First-principles data

Within DFT-PBEsol, GaAl5P5As (Cm) is found to have a volume of 21 Å³ per atom.
Within DFT-PBEsol, MgYIr2Ga2 (P-3m1) is found to have a resistivity times mean free path, ρλ (in the basal plane) of 16.78 10⁻¹⁶ Ω m², a resistivity times mean free path, ρλ (along c) of 36.72 10⁻¹⁶ Ω m², a Poisson's ratio (Hill average) of 0.288, a longitudinal speed of sound in a polycrystal of 4.379 km/s, a transverse speed of sound in a polycrystal of 2.388 km/s and an elastic Debye temperature of 307.1 K.
Within SevenNet-l3i5 (machine-learned potential), AuPAs (P3m1) is found to have a volume of 19 Å³ per atom.
Within DD-PBE0, chalcopyrite copper gallium telluride is found to have a theoretical smallest direct gap of 0.855 eV. Experimentally, it has a band gap of 1.23 eV (chalcopyrite).
ordered NaTaSe0.5S1.5 (P3m1) was studied in DFT-r2SCAN, where its lowest optical phonon at the zone centre (negative if imaginary) equals 41.37 cm⁻¹, its mean electronic relative permittivity equals 10.40 and its long-wavelength refractive index (mean over directions) equals 3.226.
Within DFT-PBEsol, Ru2PtNi (Pmm2) is found to have a volume of 13 Å³ per atom.
Ge7C3 (Imm2) was studied in PET-MAD-S 1.6 (machine-learned potential) (remark: without LO-TO splitting), where its top optical phonon equals 633 cm⁻¹.
Within r2SCAN+D3(BJ)-ATM, ordered AuAlSe1.5Te0.5 (C2) (remark: doubtful: it includes the strain energy of another functional's geometry) is found to have an energy of formation of -0.5 eV per atom.
ZrMoSe4 (P-6m2) was studied in BEEF-vdW, where its volume equals 25 Å³ per atom.
Within DFT-r2SCAN, ordered W1.5Mo0.5CSi (P3m1) is found to have a volume of 13 Å³ per atom.
Within DD-RSH-CAM+SOC, Ag2VPO6 (C2/m) (pressurized to 4 GPa) is found to have a theoretical smallest direct gap of 4.589 eV.
Within DFT-r2SCAN, SrScIr4 (F-43m) (lattice fixed to that of SrYIr4) (remark: without LO-TO splitting) is found to have a top optical phonon of 199 cm⁻¹.